* Bi3Ho10Tl3 [P-62m]: r2SCAN+rVV10 bulk modulus 68 GPa
* Ge3Zr5 [P63/mcm]: r²SCAN bulk modulus 129 GPa